Simulation summary

Compound & Symmetry & Case & Functional & Optical absorption coefficient at 365 nm (HSE06 bands) [per μm] & HSE06 high-frequency dielectric constant in the independent-particle approximation & V_d (HSE06 bands) \\
\hline
TaTiCaNaO6 & P21 & wavelength: 365 & HSE06 with independent particles & 0 & 4.27 & 25.1 \\